crystal	theory	remark	log10 of the forward rate constant in s⁻¹ (200 °C)	log10 of the forward rate constant in s⁻¹ (300 °C)	log10 of the forward rate constant in s⁻¹ (400 °C)	log10 of the backward rate constant in s⁻¹ (300 °C, per site at unit coverages)
RuO(C6H6)* dissociation to Ru(C6H6)* + O* at the (0001) surface of ruthenium	harmonic transition-state theory on r2SCAN+rVV10//rev-vdW-DF2	the same calculation in rev-vdW-DF2 missed its lab check on barriers	9.1	9.9	10.5	5.0